Calculated properties

We ran r2SCAN+rVV10 on the NbP(001) (I41md)/LaOS(111) (Cmce) interface (remark: this method failed a lab check: work of separation) and found that its work of interfacial separation is 1.79 J m⁻².

We ran r2SCAN+rVV10 on R32 Ni3S2(10-11) on P-62m CaAgP(10-10) (remark: this method failed a lab check: work of separation) and found that its work of interfacial separation is 1.54 J m⁻².

We ran r2SCAN+rVV10 on Cmcm ZrSi2(010) on Fm-3m Rb2PbCl6(100) (remark: this method failed a lab check: work of separation) and found that its work of interfacial separation is 0.42 J m⁻².

We ran r2SCAN+rVV10 on the NbP(001) (I41md)/AlF3(10-14) (R-3c) interface (remark: this method failed a lab check: work of separation) and found that its work of interfacial separation is 0.19 J m⁻².

We ran r2SCAN+rVV10 on the Cu3Sn(001) (Pmmn)/TaN(10-10) (P-62m) interface and found that its work of interfacial separation is 2.51 J m⁻², its shortest distance across the interface is 2.24 Å and its V_CPD is 0.11 eV.

We ran r2SCAN+rVV10 on the NbAs(001) (I41md)/CaZn2As2(0001) (P-3m1) interface (remark: this method failed a lab check: work of separation) and found that its work of interfacial separation is 0.83 J m⁻².

We ran r2SCAN+rVV10 on the CdTe(100) (F-43m)/ZnSnSb2(100) (I-42d) interface, coincidence cell 3 and found that its work of separation (WoS) is 1.03 J m⁻² and its interface dipole is 0.01 eV.

When the BaAg5(11-21) (P6/mmm)/GeO2(10-10) (P3121) interface is calculated with r2SCAN+rVV10 (remark: this method failed a lab check: work of separation), the work of interfacial separation is 1.46 J m⁻².

We ran r2SCAN+rVV10 on C2/m Ni3Sn4(100) on Pm-3m PrB6(111) (remark: the work of separation and contact potential missed their lab checks) and found that its work of interfacial separation is 1.74 J m⁻² and its V_CPD is 0.43 eV.

We ran r2SCAN+rVV10 on the CoSi(100) (P213)/NbAs(001) (I41md) interface (remark: the work of separation and contact potential missed their lab checks) and found that its work of interfacial separation is 2.18 J m⁻² and its V_CPD is 0.14 eV.

When a film of Na(110) on graphite-structured C(0001) is calculated with r2SCAN+rVV10 (remark: this method failed its lab check), the work of separation (WoS) is 0.41 J m⁻² and the work of adhesion (limited to the metal's work of cohesion) is 0.41 J m⁻².

We ran r2SCAN+rVV10 on a film of Pb(111) on α-cristobalite-structured SiO2(111) (remark: this method failed a lab check: a work of adhesion's change between two substrates) and found that its work of separation (WoS) is 0.19 J m⁻², its work of adhesion (limited to the metal's work of cohesion) is 0.19 J m⁻² and its equilibrium wetting angle θeq is 126 °. In the lab, Pb on SiO2 shows a work of adhesion of 0.218 J/m² (1198 K, liquid metal, in Ar, sessile drop).

We ran r2SCAN+rVV10 on P63/mmc PtSb(10-10) on P6322 SrTa4O11(11-20) (remark: this method failed a lab check: work of separation) and found that its work of interfacial separation is 0.43 J m⁻².

When a film of In(101) on AlPO4(10−12) is calculated with r2SCAN+rVV10 (remark: this method failed a lab check: a work of adhesion's change between two substrates), the work of separation (WoS) is 0.25 J m⁻² and the work of adhesion (limited to the metal's work of cohesion) is 0.25 J m⁻².

We ran r2SCAN+rVV10 on the CuS(0001) (P63/mmc)/Nb3Sn(111) (Pm-3n) interface and found that its work of interfacial separation is 3.29 J m⁻², its shortest distance across the interface is 2.44 Å and its V_CPD is 1.87 eV.

When the Sm(0001) (P63/mmc)/Zr2Se(010) (Pnnm) interface is calculated with r2SCAN+rVV10, the work of interfacial separation is 2.43 J m⁻², the shortest distance across the interface is 2.96 Å and the V_CPD is -0.43 eV.

We ran r2SCAN+rVV10 on the Pd7Se4(010) (P21212)/GeTe(110) (Fm-3m) interface (remark: this method failed a lab check: work of separation) and found that its work of interfacial separation is 1.37 J m⁻².

We ran r2SCAN+rVV10 on the GaSe(0001) (P-6m2)/BP(111)B (F-43m) interface and found that its work of interfacial separation is 0.25 J m⁻², its shortest distance across the interface is 2.94 Å and its interface dipole is -0.42 eV.

When the Si(100) (Fd-3m)/SiO2(101) (P43212) interface is calculated with r2SCAN+rVV10, the work of interfacial separation is 1.71 J m⁻² and the interface dipole is 0.20 eV.

When the WS2(0001) (P63/mmc)/GeO2(10-10) (P3121) interface is calculated with r2SCAN+rVV10, the work of interfacial separation is 0.26 J m⁻², the shortest distance across the interface is 3.13 Å and the interface dipole is -0.07 eV.

We ran r2SCAN+rVV10 on the Au(111) (Fm-3m)/ZnS(111)A (F-43m) interface (remark: this method failed a lab check: work of separation) and found that its work of interfacial separation is 0.84 J m⁻².

We ran r2SCAN+rVV10 on Pa-3 FeS2(100) on P-4m2 AlGaAs2(001) [zincblende (100)] and found that its work of interfacial separation is 1.49 J m⁻².

When the Ir(111) (Fm-3m)/GeO2(10-11) (P3121) interface is calculated with r2SCAN+rVV10 (remark: this method failed a lab check: work of separation), the work of interfacial separation is 1.93 J m⁻².

We ran r2SCAN+rVV10 on the PbSe(100) (Fm-3m)/Zn2SnO4(001) (Imma) [spinel (100)] interface and found that its work of interfacial separation is 0.95 J m⁻² and its interface dipole is 0.30 eV.

We ran r2SCAN+rVV10 on the BeF2(10-10) (P3121)/BaSi2O5(100) (Pnma) interface and found that its work of interfacial separation is 0.63 J m⁻² and its interface dipole is 2.51 eV.

We ran r2SCAN+rVV10 on In(101) on LiTaO3(11−20) (lithium niobate structure) (remark: this method failed a lab check: a work of adhesion's change between two substrates) and found that its work of separation (WoS) is 0.39 J m⁻², its work of adhesion (limited to the metal's work of cohesion) is 0.39 J m⁻² and its equilibrium wetting angle θeq is 105 °.

When Ag(001) on BN(0001) (layered boron nitride structure) is calculated with r2SCAN+rVV10 (remark: this method failed its lab check), the work of separation (WoS) is 0.46 J m⁻² and the work of adhesion (limited to the metal's work of cohesion) is 0.46 J m⁻². Measurements on Ag on BN (cubic) find a work of adhesion of 0.18 J/m² (polycrystal, liquid metal, high pressure high temperature contact, from solidified droplets, wetting angle).

When F-43m ZnS(110) on C2/c ZnSiO3(100) is calculated with r2SCAN+rVV10, the work of interfacial separation is 0.77 J m⁻² and the interface dipole is 1.32 eV.

When the FeB(110) (Pnma)/TiGe2(111) (Fddd) interface is calculated with r2SCAN+rVV10, the work of interfacial separation is 2.54 J m⁻², the shortest distance across the interface is 2.13 Å and the V_CPD is 0.56 eV.

We ran r2SCAN+rVV10 on a film of In(101) on VC(110) and found that its work of separation (WoS) is 2.21 J m⁻², its work of adhesion (limited to the metal's work of cohesion) is 1.03 J m⁻² and its equilibrium wetting angle θeq is 0 °.

We ran r2SCAN+rVV10 on P63/mmc NiSb(0001) on P42/nmc Zn3P2(101) (remark: this method failed a lab check: work of separation) and found that its work of interfacial separation is 1.75 J m⁻².

When the Pd7Se4(100) (P21212)/BaSe3(001) (P-421m) interface is calculated with r2SCAN+rVV10 (remark: this method failed a lab check: work of separation), the work of interfacial separation is 1.18 J m⁻².